A Cl atom (bonded to Si, and to Ru of the surface) of intact adsorbed SiH3Cl on Ru(0001)-p(2×2)-O (θ = 1/4, hcp sites) (0.99 nm⁻² coverage) was studied in RPBE ΔSCF on r²SCAN+rVV10 geometries (remark: not checked against measurements; at best metastable, as a reacted form is lower), where its core-level Cl 2p3/2 binding-energy shift (relative to Cl bonded to Si in gaseous SiH3Cl, after adding the adsorbate-free surface's work function) equals -1.21 eV.
The reaction SiH2(NEt2)2 → SiH(NEt2)2* + H* (SiH2(NEt2)2 = bis(diethylamino)silane) at a full inhibitor layer of aniline (bound by aniline → C6H6N* + ½ H2; 2.0 per nm²) on clean (110) facet of W (A = 1.48 nm², P = 10 Pa) was studied in transition-state theory on r²SCAN+rVV10 (remark: not checked against measurements; assumes that the H is carried off; from a constrained structure, not a true saddle; with estimated vibrations), where its log10 of the net rate per site in s⁻¹, ignoring competing reactions (150 °C) equals 4.3, its log10 of the net rate per site in s⁻¹, ignoring competing reactions (250 °C) equals 4.2 and its log10 of the net rate per site in s⁻¹, ignoring competing reactions (350 °C) equals 4.2.
Within r²SCAN, the In self-interstitial in cubic indium(III) phosphide (space group F-43m) (charge +3, atom: P with 5 In at 2.58 to 2.71 Å, 2.6 Å from the defect) is found to have a Bader charge of P (ground state) of -0.90 e and a change in the Bader charge of P (from the perfect crystal) of -0.08 e.
An O atom (neighbours Ga at 1.84 Å (which has 4 O), Ga at 1.89 Å (3 O), Zn at 2.14 Å (4 O), Zn at 2.24 Å (5 O); 5.15 Å from the defect) at an O vacancy holding one H (charge 0; as H on metal; the missing O was bonded to 1 In and 3 Ga; nearest metals Ga at 1.8 Å, Ga at 2.0 Å, Ga at 2.4 Å, In at 2.5 Å and Ga at 3.3 Å) in amorphous phase of In-Ga-Zn-O with 1:4:1 cation stoichiometry was studied in r²SCAN (remark: not checked against measurements; a learned potential made the glass; this form is never the stable one in HSE06), where its isotropic ¹⁷O hyperfine coupling equals -38.2 MHz, its principal ¹⁷O hyperfine value (smallest in size) equals -27.6 MHz, its principal ¹⁷O hyperfine value (middle in size) equals -27.9 MHz and its principal ¹⁷O hyperfine value (largest in size) equals -59.2 MHz.
the cleavage of adsorbed SiCl3OCH(CH2N(CH3)2)(CH3) into surface-bound 1-dimethylamino-2-propoxide and SiCl3 on the silicon-terminated (111) face of NiSi2 (dmap: 1-dimethylamino-2-propoxide) was studied in harmonic transition-state theory on RPBE//rev-vdW-DF2 (remark: a lower path, on which other bonds change too, may exist; only an estimate, as no saddle converged; the reactant is unbound in this method, so this means little), where its log10 of the forward rate constant in s⁻¹ (200 °C) equals -10.4, its log10 of the forward rate constant in s⁻¹ (300 °C) equals -6.4 and its log10 of the forward rate constant in s⁻¹ (400 °C) equals -3.6.
Within ωB97M-V/SMD//B3LYP-D4 with no outer waters, aqueous [MoO3(C2H3O2)(OH)]²⁻ (distorted trigonal bipyramidal, singlet, ligand bound by 1 carboxyl O; ligand, in any protonation state: acetate) is found to have a Wiberg bond order from Mo to the ligand's carboxyl O of 0.15, a lowest Wiberg bond order from Mo to oxo of 1.45, a highest Wiberg bond order from Mo to oxo of 1.51 and a Wiberg bond order from Mo to hydroxide of 0.66.
the dissociation of adsorbed Ir(C2H4) into adsorbed Ir and adsorbed C2H4 on the Ir(111) surface at an initial zinc coverage of 9.7 atoms/nm² (1.03 nm² of surface per periodic cell) was studied in rev-vdW-DF2 (remark: this method puts whole depositions too far uphill), where its reaction energy (each species adsorbed separately) equals 0.96 eV.
Within PBE0-D3(BJ)//ωB97X-D3(BJ), the gas-phase dissociation Mg(NMe2)(OH) → Mg(NMe2) + OH (remark: not checked against measurements) is found to have a bond dissociation energy at 0 K of 4.40 eV.